- CuBiP2S6 monolayer isostructural with monolayer CuInP2S6, in a form with no polar shift, on the polar form's lattice: PBEsol (remark: not checked against measurements) energy measured from the polar state 207.43 meV per 10-atom cell
- a CuInP2S6-type monolayer of CuLaP2S6, in a form that is antipolar, with alternate rows of cells reversed, on the polar form's lattice: r2SCAN+rVV10 (remark: not checked against measurements) energy measured from the polar state -156.80 meV per 10-atom cell